Simulation summary

* PdSrSb (P6̄m2, no. 187), +3% uniaxial strain along [1-100], other dimensions held: rev-vdW-DF2 mean density of states in a window of roughly ±0.2 eV centred on E_F 0.539 states/eV per atom, average Fermi velocity 5.520 10⁵ m/s, tension-positive uniaxial stress 3.224 GPa
* CsRbBr2 (P4/mmm): PET-MAD-S 1.6+D3(BJ) (machine-learned potential) lattice thermal conductivity at 300 K, averaged over x, y and z 0.910 W/mK, κ_lat ⊥ c at 300 K 0.961 W/mK, lattice thermal conductivity parallel to c (300 K) 0.809 W/mK, orientation-averaged phonon thermal conductivity at 300 K for isotopically pure material 0.913 W/mK